Computed values

formula, symmetry, system, functional, remark, result
BaLaAgSe₂S, "Cmcm, no. 63", Sr dopant on an Ag site, r2SCAN+rVV10 with HSE06 band edges, -, ε(1+/0) − Ev 2.26 eV; Ec − ε(1+/0) 0.05 eV
AgHgSbSe₂, "P2₁/m, no. 11", -, r2SCAN+rVV10, -, energy above the convex hull 128 meV/atom; crystal binding energy relative to isolated atoms 2.49 eV atom⁻¹; density ρ 6.87 g/cm³; energy of formation including the spin-orbit interaction -0.059 eV atom⁻¹
half-Heusler MgCuBi(111) surface, -, terminated by half a layer of Mg over Cu, DFT (r2SCAN), -, E_vac − EF 3.19 eV
NaCuZr₂F₁₁(010) surface, "P-1, no. 2", terminated by half a layer of CuF₂ over F, DFT (r2SCAN), -, "surface relaxation Δz of the outer Cu atoms (relative to the slab center, outward positive) -0.95 Å"
AgAuO₂, "C2/m, no. 12", -, r2SCAN+rVV10, -, energy above the convex hull 51 meV/atom; crystal binding energy relative to isolated atoms 3.36 eV atom⁻¹; density ρ 9.78 g/cm³; energy of formation including the spin-orbit interaction -0.211 eV atom⁻¹
SrMg₂As₂, "P-3m1, no. 164", Li dopant on a Mg site, hybrid DFT (HSE06), -, ε(0/1-) − Ev 0.05 eV; Ec − ε(0/1-) 1.90 eV
EuCuAs, P63/mmc, "(10-11) surface, ending in Eu over Cu and, on the other side, ending in Cu over As", DFT (r2SCAN), -, γ_avg 1.06 J/m²; mean direction-averaged surface stress (tensile positive) 0.1 N/m
GaAl2N3, Cm, "(111) surface, ending in Al3N3 over Ga2AlN3, from the bulk band edges", hybrid DFT (HSE06), -, valence band maximum below the vacuum level 6.59 eV
NbRhGe, "F-43m, no. 216", Nb vacancy, r2SCAN with HSE06 band edges, -, zero-phonon line for hole capture in charge state 0 0.94 eV; Franck-Condon shift dFC for capture of a hole by a center of charge 0 0.11 eV; emission peak energy for radiative hole capture in charge state 0 0.83 eV; emission linewidth at 300 K for hole capture by the 0 charge state 0.18 eV
double perovskite Sr₂SmSbO₆, -, "Sm vacancy, growth conditions giving the lowest defect formation energy", r2SCAN with HSE06 band edges, -, formation energy for EF in the middle of the band gap 0.80 eV
bixbyite indium sesquioxide, -, Sn–H defect pair (Sn(In)–Hᵢ), hybrid DFT (HSE06), -, μ_spin(q = +2) 0 μB
Mn₃FeCo₄(101) surface, "P4/mmm, no. 123", terminated by half a layer of Fe over Co, DFT (r2SCAN), -, mean tensile surface stress (τ11 + τ22)/2 1.3 N/m
Sr₃B₆O₁₁F₂, "P2₁, no. 4", "antisite O on the F sublattice, Wyck. 2a, frac. coords. 0.34 0.44 0.9, most defect-favoring growth limit", r2SCAN with HSE06 band edges, further charges may be stable, defect formation energy of the 0 charge state for EF at the valence band edge 1.78 eV
SrAs2O6, P-31m, N on O's site, hybrid DFT (HSE06), -, ε(1+/0) − Ev 1.29 eV; Ec − ε(1+/0) 4.30 eV; ε(0/1-) − Ev 3.09 eV; Ec − ε(0/1-) 2.50 eV
CaNpBr₆, "C2/m, no. 12", -, r2SCAN+rVV10, -, energy above the convex hull 1 meV/atom; crystal binding energy relative to isolated atoms 3.86 eV atom⁻¹; density ρ 4.62 g/cm³; energy of formation including the spin-orbit interaction -1.855 eV atom⁻¹
Sc₄Pd₃Ga, "R-3m, no. 166", "pair of Ga_Pd and Pd_Ga antisite defects, charge: 0", DFT (r2SCAN), -, formation energy of a close antisite pair 0.05 eV
CuInZrSe₃, "Cmcm, no. 63", Nb dopant on a Zr site, r2SCAN with HSE06 band edges, -, "PL FWHM (300 K, electron capture, initial charge +1) 0.24 eV"
vacancy-ordered double perovskite rubidium hexaiodopalladate(100) surface, -, terminated by half a layer of Rb over I, r2SCAN+rVV10, -, E_vac − EF 4.83 eV
InAlN₂, "I-42d, no. 122", self-trapped hole polaron, DFT (r2SCAN), no self-trapped carrier was found, polaron stabilization energy 0.00 eV
chalcopyrite BeSnAs₂, "I-42d, no. 122", "O dopant on an As site, growth conditions giving the lowest defect formation energy", r2SCAN with HSE06 band edges, -, defect formation energy of the +1 charge state for EF at the valence band edge 3.78 eV; defect formation energy of the 0 charge state for EF at the valence band edge 3.81 eV; defect formation energy of the -1 charge state for EF at the valence band edge 3.90 eV; defect formation energy of the -2 charge state for EF at the valence band edge 4.88 eV; defect formation energy of the -3 charge state for EF at the valence band edge 6.24 eV
BaInNbO₅(110) surface, "C2/c, no. 15", "terminated by O over Ba, from the bulk band edges", hybrid DFT (HSE06), -, valence band maximum below the vacuum level 6.25 eV
LaScGe(103) surface, "I4/mmm, no. 139", terminated by half a layer of Sc over Ge, DFT (r2SCAN), -, E_vac − EF 3.55 eV
Y₂Ru₂In(011) surface, "Immm, no. 71", terminated by In over YRu, DFT (r2SCAN), -, E_vac − EF 4.09 eV
Ru₃Al₂Si₃, "P-1, no. 2", "Dy dopant on a Ru site, Wyckoff position 2i (0.04, 0.29, 0.42)", DD-RSH-CAM, further charges may be stable; 4f levels left out, ε(1+/0) − Ev 0.05 eV; Ec − ε(1+/0) 0.37 eV; ε(0/1-) − Ev 0.10 eV; Ec − ε(0/1-) 0.32 eV
3R-LaCuO₂, -, Co dopant on a Cu site, r2SCAN with HSE06 band edges, -, ZPL energy for electron capture by the +1 charge state 2.62 eV; reorganisation energy λ for electron capture by a centre of charge +1 0.55 eV; average vibrational quantum for electron capture by a centre of charge +1 56 meV; lower bound on the Huang–Rhys factor S for electron capture in charge state +1 9.8; classical nonradiative multiphonon (NMP) barrier for electron capture in charge state +1 1.94 eV; emission peak energy for radiative electron capture in charge state +1 2.07 eV
SrY₂O₄ (strontium yttrium oxide), "Fd-3m, no. 227", O interstitial, r2SCAN with HSE06 band edges, -, ε(1+/0) − Ev 0.72 eV; Ec − ε(1+/0) 4.55 eV; ε(1-/2-) − Ev 2.94 eV; Ec − ε(1-/2-) 2.34 eV
3C-silicon carbide, "F-43m, no. 216", B–N defect pair (B(Si)–N(C)), hybrid DFT (HSE06), -, "pair binding energy (B(Si)[1-] + N(C)[1+] ⇌ (B(Si)–N(C))[0], > 0 is attractive) 0.87 eV"
Cd₂Sn₂SbP₃, "C2, no. 5", "antisite Sn on the Cd sublattice, growth conditions giving the lowest defect formation energy", r2SCAN+rVV10 with HSE06 band edges, further charges may be stable, formation energy for EF in the middle of the band gap 0.58 eV
MgZrN2, I41/amd, self-trapped electron, DFT (r2SCAN), no self-trapped carrier was found, polaron stabilization energy 0.00 eV
SbSiTe₃(10-17) surface, "R-3, no. 148", "terminated by Te over Te (out of SiTe), Si (out of SiTe), Sb, Te and Te, from the bulk band edges", hybrid DFT (HSE06), -, CBM depth below vacuum 3.99 eV
CuAu-I-type Ga₂SbAs, -, "Mg dopant on a Ga site, growth conditions giving the lowest defect formation energy", r2SCAN+rVV10 with HSE06 band edges, further charges may be stable, formation energy for EF in the middle of the band gap 0.55 eV
Y₂Cu(SO₄)₂(TeO₃)₂(001) surface, "P-1, no. 2", "terminated by Y over O, from the bulk band edges", hybrid DFT (HSE06), -, CBM depth below vacuum 3.82 eV